Computed values

crystal	space group	system	theory	remark	result
amorphous oxide of In and Zn in the atomic ratio 1:1	-	O atom (bonded to 3 In and 1 Zn; 2.87 Å from the defect) at an O vacancy holding two H (charge +2; as one H on metal and a hydroxyl; the missing O was bonded to 3 In and 1 Zn; nearest metals Zn at 1.8 Å, In at 2.2 Å, In at 2.3 Å, In at 2.8 Å and In at 3.0 Å)	r²SCAN	not checked against measurements; a learned potential made the glass; without the cell's charged background, about 0.2 eV higher per unit of positive charge; with the core hole its sign may differ	initial-state ΔBE(O 1s) vs. the O mean in the defect-free film 0.46 eV; defect-induced initial-state shift in the O 1s binding energy of the same atom 0.21 eV
PtAl2	Fm-3m	interstitial Br, Br takes a site of Pt and pushes that atom out, under 1 bar of Br2, if no compound forms	r2SCAN+rVV10 on rescaled r2SCAN geometries	not checked against measurements; the lowest interstitial has a host atom off its site, which may take a high barrier to reach; in the undisturbed crystal it would dissolve less, bind to vacancies much more strongly and perhaps move faster	log₁₀ solubility of Br (Br/host atomic ratio) at 100 °C -16.5; log₁₀ solubility of Br (Br/host atomic ratio) at 400 °C -10.8; log₁₀ solubility of Br (Br/host atomic ratio) at 800 °C -8.1
unsaturated bond on a Si atom bonded to three N atoms, close to the interface of Si₃N₄ on GaN(1-100)	-	in the amorphous Si₃N₄, 4.5 Å away from interface 1	r²SCAN	one site in one model; the same calculation in HSE06 missed its lab check	effective correlation energy U (negative for negative-U behavior), charge state 0 0.23 eV
single-silanol-terminated (101) surface of α-cristobalite SiO₂ with a hydroxyl density of 4.9 nm⁻²	-	etch step (*CH2)Si(CH3)3 + HCl(g) → *CH3 + SiCl(CH3)3(g) (HCl breaking the last Si-C back bond), cell area 1.63 nm²	transition-state theory on HSE06-D3(BJ)//r2SCAN+rVV10 with a CCSD(T) cluster correction	r2SCAN+rVV10 missed its lab check on barriers	decadic logarithm of the barrier-crossing frequency per vacant site in s⁻¹ from the gas at 1 Torr and 25 °C -14.6; decadic logarithm of the barrier-crossing frequency per vacant site in s⁻¹ from the gas at 1 Torr and 250 °C -7.4; decadic logarithm of the barrier-crossing frequency per vacant site in s⁻¹ from the gas at 1 Torr and 600 °C -3.6; common logarithm of the rate coefficient in s⁻¹ for crossing the barrier from the adsorbed state at 25 °C -9.0; common logarithm of the rate coefficient in s⁻¹ for crossing the barrier from the adsorbed state at 250 °C 0.2; common logarithm of the rate coefficient in s⁻¹ for crossing the barrier from the adsorbed state at 600 °C 5.0
gas-phase protolysis SiCl(CH3)3 + CH3C(O)OH → SiCl(CH3)2(OC(CH3)(O)) + CH4	-	-	ωB97X-D3(BJ)	-	interatomic distance R(Si-O) of the newly created bond in the first product 1.69 angstrom; Mayer bond order of the first product's new silicon–oxygen bond 1.06; net atomic charge of Si in the first product by Hirshfeld partitioning 0.44 e; new H–C bond length in the second product 1.10 angstrom; Mayer bond order (MBO) of the newly formed H–C bond in the second product 1.00
cobalt (Co)	Fm-3m	sulfur at an interstitial site (Sᵢ), ferromagnetic host, exposed to H₂S and H₂ at 1 bar each, provided no compound precipitates	RPBE	not checked against measurements	log₁₀ solubility of S (S/host atomic ratio) at 100 °C -31.9; log₁₀ solubility of S (S/host atomic ratio) at 400 °C -19.0; log₁₀ solubility of S (S/host atomic ratio) at 800 °C -12.9
freestanding Hf₀.₅Zr₀.₅O₂ membrane with (-111) faces and 6 cation layers, derived from the monoclinic P21/c polymorph	-	Hf and Zr planes in alternation, bare slab, 1 Ca substituted for Hf and 1 O vacancy per 44 Å² cell, dopants at mid-thickness	r2SCAN+rVV10	not checked against measurements	avg. effective CN of Ca 5.9; average Ca bond length 2.284 angstrom; average net Bader charge per Ca atom 1.58 e; smallest separation between calcium and a vacant oxygen site 1.96 angstrom; avg. bond-vector change (far from dopants) 0.05 angstrom
MgZnO2 (Pmc21) with F on 3.12% of the O sites (1.3×10²¹ cm⁻³)	-	ordered alloy, periodic array of neutral dopants, site beside 2 Mg and 2 Zn, at the undoped r2SCAN lattice, site symmetry m, no spin-orbit coupling	r²SCAN	not checked against measurements; another form is close in energy, and other methods may prefer it	height of the Fermi level above the conduction band bottom 1.068 eV